Crystal & Space group & System & Functional & Remark & Result & lab value \\
\hline
ferroelectric strontium bismuth tantalate & - & - & r2SCAN+rVV10 & or more & maximum directional electron effective mass 50 m0 & - \\
Ga$_2$AlP$_3$ & No. 119 & - & r²SCAN & - & formation energy from the elements -0.60 eV atom⁻¹ & - \\
InSbS$_4$ & No. 10 & - & HSE & - & calculated band-gap energy 0.99 eV & - \\
Ta$_2$Ni$_3$Ru$_3$ & No. 47 & - & r²SCAN & the magnetic order is undecided & net magnetization 0.05 μ_B/atom & - \\
Pb6SiO8 & F-43m & - & r2SCAN+rVV10 & - & ρ$_{calc}$ 7.91 g/cm³; energy relative to competing phases 33 meV per atom; cohesive energy 4.70 eV atom⁻¹ & - \\
Cu$_2$GeSe$_2$S & No. 36 & - & HSE & - & calculated band-gap energy 1.02 eV & - \\
corundum-type Mg$_4$Ta$_2$O$_9$(0001) slab & - & - & the study of adsorption in HSE06+D4 (starting from r2SCAN's structures) & - & ΔE$_{ads}$(CO) at the HSE06-D4 level -0.43 eV; ΔE$_{ads}$(H$_2$O) at the HSE06-D4 level -1.00 eV; E$_{ads}$(CO) − E$_{ads}$(H$_2$O) (HSE06+D4) 0.57 eV & - \\
CdSb2O6 & P-31m & - & r²SCAN & - & net magnetization 0.00 μ_B/atom & - \\
In$_2$GeSe & No. 122 & start: HSE06, carriers: electrons & G₀W₀@HSE06, with spin-orbit coupling where it matters, averaged at 300 K, over all directions & - & average electron effective mass (G0W0) 0.04 m0 & - \\
GdNiO2 & P21/m & - & r²SCAN & - & shear elastic modulus 36 GPa; Young modulus 100 GPa & - \\
NaAl(SO4)2 & C2/m & - & r2SCAN+rVV10 & - & net magnetization 0.00 μ_B/atom & - \\
Zr$_3$Fe$_2$Si$_3$ & No. 63 & - & r²SCAN & - & shear elastic modulus 94 GPa; Young modulus 233 GPa & - \\
TaNb$_2$W$_2$ & No. 63 & single cesium impurity atom & r²SCAN & - & dissolution energy of cesium 7.13 eV; solution energy of Cs at the solubility limit 7.13 eV; V(cell with one Cs solute) − V(pristine cell) 10.2 Å3 & - \\
ordered YW$_{0.0625}$Mo$_{0.9375}$O$_3$ & No. 2 & - & r2SCAN+U & - & net magnetization 0.00 μ_B/atom & - \\
LiNi$_3$AlO$_5$ & No. 8 & - & r2SCAN+U & - & formation energy from the elements -1.91 eV atom⁻¹ & - \\
Ga$_2$Ti$_2$O$_7$ & No. 14 & - & HSE06 with spin-orbit coupling where it matters, over all directions & - & electron effective mass 3.89 m0 & - \\
ordered Hf$_{0.5}$Zr$_{0.5}$Rh & No. 63 & - & r²SCAN & - & net magnetization 0.00 μ_B/atom & - \\
NiSb$_2$O$_4$(110) slab & No. 135 & - & r2SCAN+U & - & H$_2$O adsorption energy at a metal or metalloid cation site -0.56 eV; NH$_3$ adsorption energy at a metal or metalloid cation site -0.69 eV; E$_{ads}$(H$_2$O) − E$_{ads}$(NH$_3$) on a metal or metalloid ion 0.13 eV & - \\
TiW$_2$Re(015) slab & No. 71 & - & r²SCAN & - & surface energy 3.61 J/m^2 & - \\
alpha-mercury & No. 166 & - & r2SCAN+rVV10 & - & ρ$_{calc}$ 13.37 g/cm³; cohesive energy 0.74 eV atom⁻¹; density of states at the Fermi level 0.293 per eV per atom & density 14.2 g/cm³ (rhombohedral, 220 K), cohesive energy 0.65 eV per atom (solid, heat of sublimation to atoms) \\
Sc3SbTe2 & Immm & (100) surface, slab: large & RPBE & - & adsorption energy of atomic oxygen at the GGA-RPBE level -3.011 eV & - \\
gadolinium fluoride sulfate & No. 14 & - & r²SCAN & - & volume per atom 12.3 Å3/atom & - \\
magnesium orthogermanate & No. 62 & - & G₀W₀@r2SCAN & - & quasi-particle gap from single-shot GW 6.85 eV & Mg2GeO4 (spinel, Fd-3m): optical gap 5.1 eV (film, spectroscopic ellipsometry) \\
SrCa7Hf12O32 & Cm & - & r²SCAN & - & formation energy from the elements -3.62 eV atom⁻¹ & - \\